{"formula": "InGaZnO₄ (amorphous, low density, 5.53 g/cm³)", "case": "Ga atom (bonded to 4 O at 1.80 to 1.88 Å), no defects, quench #6", "xc": "r2SCAN", "remark": "such values missed their lab check; a learned potential made the glass", "nuclear quadrupole coupling constant C_Q of ⁷¹Ga [MHz]": 13.5, "quadrupole asymmetry parameter η": 0.80}